Computed values

At the r2SCAN level, AgAu<sub>2</sub>Cd [P4/mmm] shows a density of states within about 0.4 eV of the Fermi level of 0.274 states/eV per atom and a highest zone-centre vibration of the computed cell of 145.3 cm⁻¹.